| crystal | system | functional | remark | result |
|---|---|---|---|---|
| α-cristobalite SiO2(101) with single silanols (one OH per surface Si) at 4.9 per nm² | reaction O-Si(nPr)Cl2* + H2O → O-SiCl2(OH)* + C3H8 (co-reactant's ligand exchange; following O-H* + Si(nPr)Cl3 → O-Si(nPr)Cl2* + HCl; the grafted Si is bonded to one O of the surface), 1.63 nm² slab cell | transition-state theory on ωB97M-V//r²SCAN+rVV10 with a CCSD(T) cluster correction | r2SCAN+rVV10 missed its lab check on barriers; a higher saddle may lie on the way | log₁₀ of the rate of crossing the barrier from the gas, per free site, in s⁻¹, at p = 1 Torr and T = 100 °C -22.7; log₁₀ of the rate of crossing the barrier from the gas, per free site, in s⁻¹, at p = 1 Torr and T = 200 °C -17.6; log₁₀ of the rate of crossing the barrier from the gas, per free site, in s⁻¹, at p = 1 Torr and T = 300 °C -14.3; log₁₀ of the rate of crossing the barrier from the gas, per free site, in s⁻¹, at p = 1 Torr and T = 400 °C -12.0; log10(k/s⁻¹) from the adsorbed state at 100 °C -20.3; log10(k/s⁻¹) from the adsorbed state at 200 °C -13.6 |
| (111)-oriented silicon in which every top surface atom carries one H atom | etch step (*Si)Ge(OH)3 + HF(g) → *SiH + GeF(OH)3(g) (HF breaking the last Ge-Si back bond), periodic slab with a lateral area of 1.15 nm² | transition-state theory on HSE06-D3(BJ)//r²SCAN+rVV10 with a CCSD(T) cluster correction | r2SCAN+rVV10 missed its lab check on barriers | base-10 logarithm of the reaction rate in s⁻¹ per unoccupied site, starting from the gaseous reactant at 1 Torr and 25 °C -28.1; base-10 logarithm of the reaction rate in s⁻¹ per unoccupied site, starting from the gaseous reactant at 1 Torr and 250 °C -15.3; base-10 logarithm of the reaction rate in s⁻¹ per unoccupied site, starting from the gaseous reactant at 1 Torr and 600 °C -8.4; log10(k/s⁻¹) for barrier crossing from the adsorbed state at 25 °C -25.3; log10(k/s⁻¹) for barrier crossing from the adsorbed state at 250 °C -9.3; log10(k/s⁻¹) for barrier crossing from the adsorbed state at 600 °C -0.7 |
| unmodified α-Al2O3(0001) surface | etch step CH3F(g) → CH3 (on 1 O) + F (on 1 Al) (CH3F breaking its C-F bond), lateral cell area of 1.37 nm² | transition-state theory on HSE06-D3(BJ)//r²SCAN+rVV10 | not checked against measurements | log10 of the rate per vacant site in s⁻¹ for barrier crossing from the gas phase, 1 Torr and 250 °C -1.6; log10 of the rate per vacant site in s⁻¹ for barrier crossing from the gas phase, 1 Torr and 600 °C 0.1; log10(k/s⁻¹) from the adsorbed state at 25 °C -8.9; log10(k/s⁻¹) from the adsorbed state at 250 °C 0.4; log10(k/s⁻¹) from the adsorbed state at 600 °C 5.4 |
| H/Si(001)-(2×1) surface | reaction GeH3SiH3(g) + H* → SiH3* + GeH4(g) (exchange with a surface group; the two bonds swap partners) at a surface Ge atom next to Ge, periodic cell with a 2.36 nm² cross section | transition-state theory on HSE06-D3(BJ)//r²SCAN+rVV10 with a CCSD(T) cluster correction | not checked against measurements | base-10 logarithm of the forward reaction rate (s⁻¹ per vacant site) for the gaseous reactant at 1 Torr and 400 °C -13.3; base-10 logarithm of the forward reaction rate (s⁻¹ per vacant site) for the gaseous reactant at 1 Torr and 600 °C -9.6; base-10 logarithm of the forward reaction rate (s⁻¹ per vacant site) for the gaseous reactant at 1 Torr and 800 °C -7.2; base-10 logarithm of the forward reaction rate (s⁻¹ per vacant site) for the gaseous reactant at 1 Torr and 1000 °C -5.5; log10(k/s⁻¹) from the adsorbed state at 400 °C -5.5; log10(k/s⁻¹) from the adsorbed state at 600 °C -1.2 |
| unpassivated, adsorbate-free Ge(001) surface, 2×1 | reaction SiHCl3(g) → SiHCl2* + Cl* (dissociative adsorption; the two halves go to the two atoms of one dimer) at whichever two nearby dimer atoms give the lowest path (bare Ge and bare Ge), 2.56 nm² slab cell | transition-state theory on HSE06-D3(BJ)//r²SCAN+rVV10 | r2SCAN+rVV10 missed its lab check on barriers | log₁₀ of the rate of crossing the barrier from the gas, per free site, in s⁻¹, at p = 1 Torr and T = 300 °C 1.8; log₁₀ of the rate of crossing the barrier from the gas, per free site, in s⁻¹, at p = 1 Torr and T = 400 °C 1.6; log₁₀ of the rate of crossing the barrier from the gas, per free site, in s⁻¹, at p = 1 Torr and T = 500 °C 1.6; log10(k/s⁻¹) from the adsorbed state at 300 °C 8.0; log10(k/s⁻¹) from the adsorbed state at 400 °C 8.5; log10(k/s⁻¹) from the adsorbed state at 500 °C 8.9 |
| β-Si3N4(0001) with 6.0 NH2 and 6.0 NH per nm² | reaction N-Si(SiCl3)Cl2* + NH3 → N-Si(SiCl3)Cl(NH2)* + HCl (co-reactant's ligand exchange; following N-H* + Si2Cl6 → N-Si(SiCl3)Cl2* + HCl; the grafted Si is bonded to one NH of the surface; SiCl3 = trichlorosilyl), 1.50 nm² cell | transition-state theory on ωB97M-V//r²SCAN+rVV10 with a CCSD(T) cluster correction | r2SCAN+rVV10 missed its lab check on barriers; the products lie above the transition state; the saddle may be that of another motion | log₁₀ of the rate of crossing the barrier from the gas, per free site, in s⁻¹, at p = 1 Torr and T = 100 °C 0.2; log₁₀ of the rate of crossing the barrier from the gas, per free site, in s⁻¹, at p = 1 Torr and T = 200 °C 0.7; log₁₀ of the rate of crossing the barrier from the gas, per free site, in s⁻¹, at p = 1 Torr and T = 300 °C 1.1; log₁₀ of the rate of crossing the barrier from the gas, per free site, in s⁻¹, at p = 1 Torr and T = 400 °C 1.4; log10(k/s⁻¹) from the adsorbed state at 100 °C 6.9; log10(k/s⁻¹) from the adsorbed state at 200 °C 8.4 |
| hydrogen-covered 4H-SiC(11-20) | reaction SiCl2(g) + H* → SiHCl2* (insertion in a surface bond) at a surface Si atom, 1.07 nm² slab cell | transition-state theory on HSE06-D3(BJ)//r²SCAN+rVV10 | not checked against measurements | log₁₀ of the rate of crossing the barrier from the gas, per free site, in s⁻¹, at p = 1 Torr and T = 1100 °C 1.1; log₁₀ of the rate of crossing the barrier from the gas, per free site, in s⁻¹, at p = 1 Torr and T = 1350 °C 1.2; log₁₀ of the rate of crossing the barrier from the gas, per free site, in s⁻¹, at p = 1 Torr and T = 1600 °C 1.3; log10(k/s⁻¹) from the adsorbed state at 1100 °C 9.2; log10(k/s⁻¹) from the adsorbed state at 1350 °C 9.6; log10(k/s⁻¹) from the adsorbed state at 1600 °C 9.9 |
| chlorinated monoclinic HfO2 (-111) slab, with terminal Cl at 2.3 per nm² and bridging Cl at 6.9 per nm² | etch step *HfCl3 + HCl(g) → *HfCl3-Cl + H (on 1 O) (HCl splitting its H-Cl bond), lateral cell area of 1.31 nm² | transition-state theory on ωB97M-V//r²SCAN+rVV10 | not checked against measurements; includes the strain of a crowded layer | log10 of the rate per vacant site in s⁻¹ for barrier crossing from the gas phase, 1 Torr and 25 °C -20.2; log10 of the rate per vacant site in s⁻¹ for barrier crossing from the gas phase, 1 Torr and 250 °C -10.6; log10 of the rate per vacant site in s⁻¹ for barrier crossing from the gas phase, 1 Torr and 600 °C -5.4; log10(k/s⁻¹) from the adsorbed state at 25 °C -15.0; log10(k/s⁻¹) from the adsorbed state at 250 °C -3.7; log10(k/s⁻¹) from the adsorbed state at 600 °C 2.3 |